Computed values

Within DFT-r2SCAN, Sc2ZrCo (Pnma) is found to have a shear modulus μ of 31 GPa and a Young modulus of 83 GPa.
Within DFT-r2SCAN, Fe3Si8Tc (P4/mmm) is found to have a shear modulus μ of 118 GPa and a Young modulus of 288 GPa.
OSc2Te2 (C2/m) was studied in DFT-r2SCAN, where its shear modulus μ equals 27 GPa and its Young modulus equals 68 GPa.
Al2MgS2Te2 (R-3m) was studied in r2SCAN+rVV10, where its shear modulus μ equals 19 GPa and its Young modulus equals 48 GPa.
Within DFT-r2SCAN, NaNb6Se8 (P-3) is found to have a shear modulus μ of 51 GPa and a Young modulus of 127 GPa.
Within DFT-r2SCAN, La3Mn2S6Br (P21) is found to have a shear modulus μ of 26 GPa and a Young modulus of 65 GPa.
HfN2Ti (P4/mmm) was studied in DFT-r2SCAN, where its shear modulus μ equals 181.4 GPa and its Young modulus equals 448 GPa.
Cu3LiSi (R3m) was studied in DFT-r2SCAN, where its shear modulus μ equals 47 GPa and its Young modulus equals 124 GPa.